Computed values

Silicon atoms randomly occupying molybdenum lattice sites in molybdenum silicide (MoSi2) (I4/mmm, #139) (5.8 defects per 100 lattice sites, i.e. 17% of the Mo sublattice, static lattice, directionally averaged) was studied in LDA + Kubo-Greenwood on PBEsol geometries (remark: not checked against measurements; the true value may be far higher, owing to localization; the host has few or slow carriers, so it may be off severalfold), where its residual resistivity equals 316 μΩ cm and its residual resistivity per defect concentration equals 54 μΩ cm per % of sites. Within PBEsol + Kubo-Greenwood, amorphous Mo65Al35 (melt-quenched, atoms at rest) (remark: the same calculation in r2SCAN missed its lab check on glasses; a learned potential made the glass) is found to have a residual resistivity of 153 μΩ cm. Within r²SCAN + Kubo-Greenwood on PBEsol geometries, aluminum atoms randomly occupying molybdenum lattice sites in Mo (Im-3m, #229) (concentration of 12.0 per 100 host sites, no thermal vibrations, isotropic average) (remark: not checked against measurements) is found to have a residual resistivity of 80.7 μΩ cm and a residual resistivity per defect concentration of 6.7 μΩ cm per % of sites. Within PBEsol + Kubo-Greenwood, oxygen atoms inserted at random interstitial positions in tungsten silicide (WSi2) (I4/mmm, #139) (concentration of 5.8 per 100 host sites, no thermal vibrations, isotropic average) (remark: not checked against measurements; over 15% unsure, as the sampled cells differ; the extrapolation to zero broadening is over 20% unsure; the cells have too few levels near the Fermi level for a sure extrapolation; the host has few or slow carriers, so it may be off severalfold) is found to have a residual resistivity of 250 μΩ cm and a residual resistivity per defect concentration of 43 μΩ cm per % of sites. Within LDA + Kubo-Greenwood on PBEsol geometries, a-Hf2Si (melt-quenched, frozen ions) (remark: the same calculation in r2SCAN missed its lab check on glasses; not fully relaxed; a learned potential made the glass) is found to have a residual resistivity of 188 μΩ cm. Tungsten atoms randomly occupying silicon lattice sites in tungsten silicide (W5Si3) (I4/mcm, #140) (6.2 defects per 100 lattice sites, i.e. 17% of the Si sublattice, static lattice, directionally averaged) was studied in r²SCAN + Kubo-Greenwood on PBEsol geometries (remark: not checked against measurements; spin-orbit coupling, which is left out, would probably raise it), where its residual resistivity equals 125 μΩ cm and its residual resistivity per defect concentration equals 20 μΩ cm per % of sites. Within PBEsol + Kubo-Greenwood, random vacancies on the Ni sublattice of NiAl intermetallic (Pm-3m, #221) (11.8 defects per 100 lattice sites, i.e. 24% of the Ni sublattice, static lattice, directionally averaged) (remark: not checked against measurements) is found to have a residual resistivity of 37.8 μΩ cm and a residual resistivity per defect concentration of 3.2 μΩ cm per % of sites. a-W65C35 (melt-quenched, frozen ions) was studied in LDA + Kubo-Greenwood on PBEsol geometries (remark: the same calculation in r2SCAN missed its lab check on glasses; some light atoms bonded to each other; a learned potential made the glass), where its residual resistivity equals 148 μΩ cm. Within r²SCAN + Kubo-Greenwood on PBEsol geometries, osmium atoms randomly occupying aluminum lattice sites in OsAl intermetallic (Pm-3m, #221) (6.1 defects per 100 lattice sites, i.e. 12% of the Al sublattice, static lattice, directionally averaged) (remark: not checked against measurements; run without spin, though such a defect may be magnetic; spin-orbit coupling, which is left out, would probably raise it) is found to have a residual resistivity of 53.5 μΩ cm and a residual resistivity per defect concentration of 8.7 μΩ cm per % of sites. Within r²SCAN + Kubo-Greenwood on PBEsol geometries, random vacancies on the Ru sublattice of ruthenium silicide (RuSi) (Pm-3m, #221) (6.1 defects per 100 lattice sites, i.e. 12% of the Ru sublattice, static lattice, directionally averaged) (remark: not checked against measurements; over 15% unsure, as the sampled cells differ) is found to have a residual resistivity of 41.5 μΩ cm and a residual resistivity per defect concentration of 6.8 μΩ cm per % of sites. Aluminum atoms randomly occupying molybdenum lattice sites in Al5Mo intermetallic (R-3c, #167) (6.2 defects per 100 lattice sites, i.e. 38% of the Mo sublattice, static lattice, directionally averaged) was studied in LDA + Kubo-Greenwood on PBEsol geometries (remark: not checked against measurements), where its residual resistivity equals 99.5 μΩ cm and its residual resistivity per defect concentration equals 16 μΩ cm per % of sites. Within PBEsol + Kubo-Greenwood, random vacancies on the Ta sublattice of tantalum nitride (Ta2N) (P-3m1, #164) (3.0 defects per 100 lattice sites, i.e. 5% of the Ta sublattice, static lattice, directionally averaged) (remark: not checked against measurements) is found to have a residual resistivity of 59.8 μΩ cm and a residual resistivity per defect concentration of 20 μΩ cm per % of sites.